Simulation summary

r2SCAN run on Nb₂BaNaO₆ in P4/mmm finished: cell volume per atom = 13.1 Å³/atom
r2SCAN run on CoFe₃B₄ in Pm finished: cell volume per atom = 8.0 Å³/atom